Computed values

According to r²SCAN, orthorhombic Ca8Zn2Al (space group Immm) has an elastic constant (C44) of 9.8 GPa.
At the r²SCAN+SOC level, monoclinic Sb2S3 (space group C2/m) (remark: The undoped crystal's own electrons and holes change the coefficient by 10 μV/K or more up to 10¹⁸ per cm³ at 900 K, and the second set's often at heavier doping and lower temperature too. Those values hang on the gap, and on giving electrons and holes the same relaxation time. r2SCAN usually makes a gap too narrow. HSE06 gives these bands a gap of 1.69 eV) shows a undoped Seebeck coefficient with scattering by density of states (600 K) of -1027 μV/K.
At the r²SCAN with HSE06 band edges level, the Co_Nb defect in monoclinic LuNbO4 (space group P2/c) (defect formation energy minimized over growth conditions) (remark: further charges may be stable) shows a formation energy with Fermi level in mid gap of 1.62 eV.
At the r²SCAN+rVV10 level, rhombohedral Y2P (space group R-3m) shows a states at the Fermi level of 0.55 per eV per atom.
According to r²SCAN with HSE06 band edges, Al on Sn's site in SrSnTeO6 (space group P312) (in the growth that favours it most) (remark: further charges may be stable) has a formation energy with Fermi level in mid gap of 0.94 eV.
According to r²SCAN+rVV10, monoclinic Dy(OH)2Cl (space group P2_1/m) (absolute temperature 300 K) has a heat capacity weighted anharmonic linewidth percent of frequency of 2.0.
At the r²SCAN level, monoclinic La4Pt2Au5 (space group P2/m) shows a field gradient Vzz (Pt) of 35.5 ×10²¹ V/m² and a field gradient's asymmetry (Pt) of 0.67.
At the r²SCAN level, a MnSi/Si(111) stack, with segregated Mo shows an interface energy of 0.96 J/m².